DFT results

r2SCAN run on (001)-oriented AgIn3As2Te2 surface (space group P-4m2) finished: surface energy per unit area = 0.2 J/m2
r2SCAN+rVV10 run on (111)-oriented K2N2Cl surface (space group C2/m) finished: surface energy per unit area = 0.2 J/m2
r2SCAN run on (01-12)-oriented Hf3Co8Ga surface (space group R3m) finished: surface energy per unit area = 2.4 J/m2
r2SCAN run on (112)-oriented Cd5Al2Te8 surface (space group I-4m2) finished: surface energy per unit area = 0.3 J/m2
r2SCAN run on (010)-oriented YAu surface (space group Cmcm) finished: surface energy per unit area = 1.1 J/m2
r2SCAN run on (010)-oriented CaB2C6 surface (space group Fmm2) finished: surface energy per unit area = 1.0 J/m2
r2SCAN run on CdGa4Sb4Se (space group Cm), (510) surface finished: surface energy per unit area = 0.5 J/m2
r2SCAN run on (111)-oriented Ba2PrOsO6 surface (space group C2/m) finished: surface energy per unit area = 1.1 J/m2
r2SCAN run on (001)-oriented Sc3Mg2Zr surface (space group P4/mmm) finished: surface energy per unit area = 1.0 J/m2
r2SCAN run on ZrTiC (space group C2/m), (101) surface finished: surface energy per unit area = 1.9 J/m2
r2SCAN+rVV10 run on (211)-oriented chalcopyrite AISe surface (space group I-42d) finished: surface energy per unit area = 0.6 J/m2
r2SCAN+rVV10 run on (001)-oriented Tl3S2 surface (space group P2_1) finished: surface energy per unit area = 0.2 J/m2
r2SCAN+rVV10 run on (11-1)-oriented Mg2Sn2As3P surface (space group C2) finished: surface energy per unit area = 0.8 J/m2
r2SCAN run on (02-27)-oriented Ba3Lu4O9 surface (space group R3) finished: surface energy per unit area = 1.1 J/m2
r2SCAN run on (11-1)-oriented GaSiO3 surface (space group C2/c) finished: surface energy per unit area = 0.8 J/m2
r2SCAN run on Lu2MgS4 (space group Pnma), (101) surface finished: surface energy per unit area = 0.8 J/m2
r2SCAN+rVV10 run on (100)-oriented CaCdSn2As4 surface (space group I-4) finished: surface energy per unit area = 0.6 J/m2
r2SCAN run on Fe2MnGe (space group Fm-3m), (111) surface finished: surface energy per unit area = 1.8 J/m2
r2SCAN run on (001)-oriented Y5AuTe4 surface (space group I4/m) finished: surface energy per unit area = 0.6 J/m2
PBEsol run on (011)-oriented MnP-type palladium monogermanide surface (space group Pnma) finished: surface energy per unit area = 1.1 J/m2
r2SCAN run on (010)-oriented BeSiSbP surface (space group Cc) finished: surface energy per unit area = 0.9 J/m2
r2SCAN run on (213)-oriented Nb5SiB2 T2 phase surface finished: surface energy per unit area = 2.9 J/m2
r2SCAN+rVV10 run on (114)-oriented MgCd2ZnS4 surface (space group I-4) finished: surface energy per unit area = 0.9 J/m2
r2SCAN run on (111)-oriented Sr3GeO5 surface (space group I4cm) finished: surface energy per unit area = 1.1 J/m2
r2SCAN+rVV10 run on (001)-oriented BiCuO2 surface (space group P2_1/m) finished: surface energy per unit area = 0.3 J/m2
r2SCAN run on (001)-oriented CrAl7 surface (space group Cmmm) finished: surface energy per unit area = 1.1 J/m2
r2SCAN run on (111)-oriented L12 TiPd3 surface (space group Pm-3m) finished: surface energy per unit area = 1.7 J/m2
r2SCAN run on (101)-oriented Pm3Nb2N6 surface (space group I4/mmm) finished: surface energy per unit area = 1.3 J/m2
r2SCAN run on Sr4Cd3Si5 (space group P63/mmc), (10-12) surface finished: surface energy per unit area = 0.8 J/m2
r2SCAN run on (11-2)-oriented LiCaMgSiN3 surface (space group C2/m) finished: surface energy per unit area = 1.2 J/m2
r2SCAN+rVV10 run on BaCd (space group Cmcm), (150) surface finished: surface energy per unit area = 0.5 J/m2
r2SCAN run on (010)-oriented CaInBr3 surface (space group Cmcm) finished: surface energy per unit area = 0.1 J/m2